The (11-20) surface of LiTl2GaF6 (space group P-3m1) (11.7 Å film) was studied in HSEsol (remark: doubtful: it includes the strain energy of another functional's geometry), where its surface energy equals 0.07 J m-2. Within HSE, the (010) surface of Sr3SiCl2 (space group Immm) (13.2 Å film) is found to have a surface energy of 0.17 J m-2. Within TM, the (11-20) surface of AgAlSe$_{2}$ (space group R-3m, rhombohedral) (5.6 Å thick layer) is found to have a surface energy of 0.53 J m-2. The (10-10) surface of ZrNi$_{3}$Ge$_{2}$ (space group P6$_{3}$/mmc, hexagonal) (6.8 Å thick layer) was studied in HSE (remark: doubtful: it includes the strain energy of another functional's geometry), where its surface energy equals 1.96 J m-2. Within r2SCAN+SOC, the (110) surface of half-Heusler TiIrAs (space group F-43m, cubic) (8.3 Å thick layer) is found to have a surface energy of 1.90 J m-2. The (010) surface of InGa2As2Sb (space group Cm) (10.5 Å film) was studied in PET-OMat-S (machine-learned potential), where its surface energy equals 0.45 J m-2. The (110) surface of Ti$_{3}$S (space group Cmcm, orthorhombic) (9.4 Å thick layer) was studied in HSE (remark: doubtful: it includes the strain energy of another functional's geometry), where its surface energy equals 2.23 J m-2. Within GGA-PBEsol, the (100) surface of LaInOSe$_{2}$ (space group P4/nmm, tetragonal) (4.1 Å thick layer) is found to have a surface energy of 0.39 J m-2. The (311) surface of La$_{2}$NiGa$_{6}$ (space group Fm-3m, cubic) (10.6 Å thick layer) was studied in DFT-LDA (remark: doubtful: it includes the strain energy of another functional's geometry), where its surface energy equals 1.20 J m-2. Within r²SCAN, the (001) surface of Nb$_{11}$W (space group Immm, orthorhombic) (4.9 Å thick layer) is found to have a surface energy of 2.36 J m-2. The (100) surface of PtIn$_{5}$ (space group I4/mcm, tetragonal) (10.5 Å thick layer) was studied in BEEF-vdW (remark: doubtful: it includes the strain energy of another functional's geometry), where its surface energy equals 0.45 J m-2. The (10-10) surface of RhCo2NiAl4 (space group R-3m) (3.5 Å film) was studied in HSE (remark: doubtful: it includes the strain energy of another functional's geometry), where its surface energy equals 2.33 J m-2. Within GGA-PBEsol, the (100) surface of BaSr4Ca8 (space group C2/m) (6.3 Å film) is found to have a surface energy of 0.52 J m-2. The (100) surface of ScHfSn (space group P4/nmm) (10.5 Å film) was studied in GGA-PBEsol, where its surface energy equals 1.70 J m-2. Within r²SCAN, the (010) surface of BaMnF$_{4}$ (space group Cmc2$_{1}$, orthorhombic) (7.5 Å thick layer) (remark: not the ground state) is found to have a surface energy of 0.36 J m-2. Within DFT-LDA, the Al2AgPtTi2(11-20) surface (space group P-6m2) (t_film = 8.8 Å) (remark: doubtful: it includes the strain energy of another functional's geometry) is found to have a surface energy of 1.93 J m-2.